Calculated properties

intermetallic Th₂Co₁₇ in #166, +3% strain applied along the [112̄0] axis
functional: CHGNet 0.3.0 (machine-learned potential)
energy relative to the unstrained cell: 4.227 meV/atom
uniaxial stress, positive in tension: 3.493 GPa